PBEsol on HSE06 geometries run on Si-I, copper–zinc defect pair (Cu_i–Zn_Si), charge 0, spin 1/2, about Cs symmetry finished: net unpaired spin on all copper atoms combined = 0.05 electrons, net unpaired spin on all silicon atoms combined = 0.89 electrons, net unpaired spin on all zinc atoms combined = 0.07 electrons
r2SCAN run on 4H-SiC, carbon divacancy (V_C–V_C), 4H polytype, charge -2, on the C site with 4 Si at 1.89 Å, atom: C with 4 Si at 1.84 to 1.89 Å, 3.2 Å from the defect (remark: the vacancy's electrons may be shared out unevenly) finished: QTAIM atomic charge of C in the ground state = -2.78 e, Δq_Bader(C) relative to the pristine bulk = -0.05 e
r²SCAN+rVV10//rev-vdW-DF2 run on surface-bound Co(CH3N(CH3)CH2CHN(CH3)CH3)Cl2 on CoSi2(111) with silicon termination (remark: the same calculation in rev-vdW-DF2 missed its lab check; a bond is so stretched that an adsorbate may be little more than its pieces; some starts fell apart, so it may be short-lived) finished: ΔEf (vs. Co(s), CH4(g), NH3(g), HCl(g), H2(g)) = 3.34 eV
PBEsol + a wind-force scattering model run on Au (space group Fm-3m, no. 225), impurity-diffusion jump of one magnesium atom into a neighboring gold vacancy, 2.92 Å jump with fractional vector 0, 0.5, 0.5 (remark: the same calculation in r2SCAN missed its lab check; the calculated sign isn't robust) finished: wind effective valence times resistivity, K, with the current parallel to the atomic jump (negative sign for a wind force along the electron flow) = 0.000 μΩ-cm
harmonic transition-state theory on r²SCAN+rVV10//rev-vdW-DF2 run on decomposition of chemisorbed or physisorbed Hf(NH)I4 to surface-bound Hf(NH)I3 and I on Hf/N-terminated HfN(100) (remark: the same calculation in rev-vdW-DF2 missed its lab check on barriers; the program warned about an electronic state) finished: decadic logarithm of the forward rate coefficient in s⁻¹ at 200 °C = 9.0, decadic logarithm of the forward rate coefficient in s⁻¹ at 300 °C = 9.6, decadic logarithm of the forward rate coefficient in s⁻¹ at 400 °C = 10.0, log10 of the reverse rate constant in s⁻¹ at 300 °C, per site at unit coverages = 0.2
r²SCAN on HSE06 geometries run on zinc-blende GaAs (space group F-43m), interstitial As, charge 0, spin 1/2, about Cs symmetry, nucleus: As with 1 As at 2.38 Å and 3 Ga at 2.38 to 2.59 Å, part of the defect, 2.38 Å from the atom with the most spin finished: CQ(⁷⁵As) = -123 MHz, site spin magnetisation (Voronoi-cell integration) = 0.229 electrons
r²SCAN+rVV10 run on free-standing h-BN monolayer with one hexagonal ring removed and its 6 rim atoms each terminated with one H, plus one Sr adatom (remark: not checked against measurements) finished: penetration barrier through the sheet from the landing site = 1.42 eV
transition-state theory on HSE06-D3(BJ)//r²SCAN+rVV10 run on a-TiO2 slab with 4.1 surface OH per nm², reaction O-H* + TiCl4 → O-TiCl3* + HCl at a full inhibitor layer of butanethiol (bound by BuSH + OH* → C4H9S* + H2O; 2.7 per nm²), less one molecule per cell,, 1.46 nm² cell, gas at 10 Pa (remark: not checked against measurements; a higher saddle may lie on the way; an unconfirmed saddle; one patch of a glass that a learned potential made; with estimated vibrations) finished: Arrhenius activation energy of the surface reaction starting from the adsorbed state at 250 °C = 0.92 eV, log10 of the forward rate constant from the adsorbed state (s⁻¹) at 250 °C = 4.2, log10(k_−1/s⁻¹) for the reverse step at 250 °C = 13.0, log10 of the reaction probability per impingement at T = 250 °C = 0.0
rev-vdW-DF2 run on surface step SiH3OC(CH3)(CHC(CH3)(O))* → acac* + SiH3* on the Co/Si-terminated CoSi(100) surface, acac: acetylacetonate (remark: this method missed its lab check; it probably has a faster way to split) finished: transition-state energy referenced to the vapor-phase reactant = -1.82 eV
r²SCAN+rVV10 run on Hf0.5Zr0.5O2 (Pca2₁) doped with Si at 6.25% of the cation sublattice, (001) film at -2% biaxial strain, one quasi-random Hf15Zr15Si2O64 cell, lowest unconstrained path found for polarization reversal in 32 formula units finished: transition-state volume per cation = 32.56 Å3, calculated band gap Eg (at the transition state) = 4.49 eV
harmonic transition-state theory on RPBE//rev-vdW-DF2 run on reaction Al(CH3CH(CH2)CH3)2(CH2CHCH2)* → Al(CH3CH(CH2)CH3)2* + CH2CHCH2* on Al/Co-terminated CoAl(110) (remark: a bond is so stretched that an adsorbate may be little more than its pieces; the program warned about an electronic state; no saddle, as the path falls straight to the products) finished: decadic logarithm of the forward rate coefficient in s⁻¹ at 200 °C = 13.0, decadic logarithm of the forward rate coefficient in s⁻¹ at 300 °C = 13.1, decadic logarithm of the forward rate coefficient in s⁻¹ at 400 °C = 13.1
r2SCAN run on SrPt5 (space group P6/mmm, no. 191) finished: lattice parameter a = 5.451 Å, lattice parameter c = 4.357 Å [experimental value: a = 5.397, c = 4.364 Å (Cu5Ca type, X-ray diffraction)]